Calculated properties

At the r²SCAN level, ZnGeO3 ilmenite shows a lattice thermal conductivity along a at 300 K by the Boltzmann equation in r2SCAN of 10.66 W/(m K), a lattice thermal conductivity along b at 300 K by the Boltzmann equation in r2SCAN of 10.66 W/(m K), a lattice thermal conductivity along c at 300 K by the Boltzmann equation in r2SCAN of 7.15 W/(m K), a free path beyond which half of the heat is carried at 300 K by the Boltzmann equation in r2SCAN of 43.8 nm, a mean lattice thermal conductivity with one isotope of each element at 300 K by the Boltzmann equation in r2SCAN of 9.66 W/(m K) and a share of the heat-carrying phonons' scattering that is by four-phonon collisions at 300 K by the Boltzmann equation in r2SCAN of 10.4 %.
At the r²SCAN level, alpha-LiSiON shows a formation energy of -2.04 eV per atom.
According to r²SCAN, the (114) surface of Mn3Al5 (space group I4/mmm) has a work function of 4.46 eV.
According to r2SCAN+U, Pb2MnO4 (space group P42/mbc) has a density of 8.17 g/cm³.